First-principles data

Crystal  Case  Theory  Remark  log10(R_Ru(0001)/R_HfO2) for uptake at 150 °C  log10(R_Ru(0001)/R_HfO2) for uptake at 250 °C  log10(R_Ru(0001)/R_HfO2) for uptake at 350 °C
clean Ru(0001) surface versus an a-HfO2 surface with 6.7 OH groups per nm²  initial uptake of tetrakis(dimethylamido)hafnium after the inhibitor N,N-dimethylaniline (100 Pa; a layer with a one-molecule gap in each cell wherever it stays), precursor at 10 Pa  transition-state theory on r2SCAN+rVV10 (no better than guessing on published processes)  this method missed its lab check on sticking probabilities; first steps on ideal surfaces, not a film's selectivity; one patch of a glass that a learned potential made; this approach missed its lab check on selectivity; uptake on Ru(0001) may be too high  0.0  0.0  0.0